Calculated properties

| Compound | Symmetry | Case | Functional | Calculated bandgap [eV] |
|---|---|---|---|---|
| rhombohedral AuCrS2 | R-3m, No. 166 | -1% (10-10) biaxial strain | HSE06 | 1.83 |